DFT results

- β-MoSi2 in P6222, interstitial Mn: r²SCAN (remark: may be far off, from a poor partition) net atomic charge of Mn from Bader analysis, defect charge state -1 -1.51 e, net atomic charge of Mn from Bader analysis, defect charge state -2 -1.68 e
- ordered Ga0.75Al0.25P in P-43m, manganese substitutional on gallium, an ordered alloy: r²SCAN net atomic charge of Mn from Bader analysis, defect charge state +1 0.98 e, net atomic charge of Mn from Bader analysis, defect charge state 0 1.01 e, net atomic charge of Mn from Bader analysis, defect charge state -1 1.00 e